At the r2SCAN+rVV10 level, P42/nmc HfO2 containing 6.25 cation% Mo and compensating cation vacancies on 3.12% of the cation sites (stress-free, one quasi-random Hf29Mo2O64 cell) (remark: the tetragonal cell is distorted, and is tetragonal only on average) shows a mean Bader charge of Mo of 2.84 e, a mean Bader charge of Hf of 2.74 e and a mean Bader charge of O of -1.33 e.
At the r2SCAN+rVV10 level, tetragonal (P42/nmc) ZrO2 with Mo on 12.5% of the cation sites and compensating vacancies on 6.25% of the cation sites (stress-free, one quasi-random Zr26Mo4O64 cell) (remark: the tetragonal cell is distorted, and is tetragonal only on average) shows a mean Bader charge of Mo of 2.83 e, a mean Bader charge of Zr of 2.70 e and a mean Bader charge of O of -1.27 e.
At the r2SCAN+rVV10 level, Mo-doped polar orthorhombic (Pca2_1) HfO2 with Mo on 12.5% of the cation sites and compensating vacancies on 6.25% of the cation sites (stress-free, one quasi-random Hf26Mo4O64 cell) shows a mean Bader charge of Mo of 2.83 e, a mean Bader charge of Hf of 2.73 e and a mean Bader charge of O of -1.28 e.